First-principles data

Calculations on a neutral vanadium vacancy in C15 Laves phase V2Ta (24-atom cell) with TPSS (remark: doubtful) yield an average DOS within approximately ±0.4 eV of the Fermi level of 1.063 states/eV per atom.